First-principles data

[r²SCAN] grain boundary diffusion of O along the Σ5 (210)[001] symmetric tilt grain boundary in fcc Ag (remark: this method missed its lab check): substitutional oxygen energy relative to the most stable oxygen state there = 0.13 eV, energy of interstitial O above the most favourable O configuration there = 0.00 eV
[RPBE] O diffusion along the Σ19 (116)[1-10] symmetric tilt grain boundary in bcc W (remark: the same calculation in r2SCAN missed its lab check): substitutional oxygen energy relative to the most stable oxygen state there = 0.88 eV, energy of interstitial O above the most favourable O configuration there = 0.00 eV
[GGA-PBEsol] O diffusion along the Σ7 (111) twist grain boundary in fcc Cu (remark: the same calculation in r2SCAN missed its lab check): substitutional oxygen energy relative to the most stable oxygen state there = 0.48 eV, energy of interstitial O above the most favourable O configuration there = 0.00 eV
[GGA-PBEsol] O diffusion along the (10-11)[1-210] symmetric tilt grain boundary in hcp Ti (remark: the same calculation in r2SCAN missed its lab check): substitutional oxygen energy relative to the most stable oxygen state there = 1.85 eV, energy of interstitial O above the most favourable O configuration there = 0.00 eV
[RPBE] O diffusion along the coincidence interface of Cu(111) with β-Si3N4(0001), matched at 9:1 surface cells, rotated by 0°, Si3N4 strained by -0.3% and -0.3% (remark: the same calculation in r2SCAN missed its lab check; an idealized interface): substitutional oxygen energy relative to the most stable oxygen state there = 0.24 eV, energy of interstitial O above the most favourable O configuration there = 0.00 eV
[RPBE] O diffusion along the (21-31) twin boundary in hcp Ru (remark: the same calculation in r2SCAN missed its lab check): substitutional oxygen energy relative to the most stable oxygen state there = 0.53 eV, energy of interstitial O above the most favourable O configuration there = 0.00 eV
[GGA-PBEsol] O diffusion along the Σ5 (210)[001] symmetric tilt grain boundary in bcc Nb (remark: the same calculation in r2SCAN missed its lab check): substitutional oxygen energy relative to the most stable oxygen state there = 1.37 eV, energy of interstitial O above the most favourable O configuration there = 0.00 eV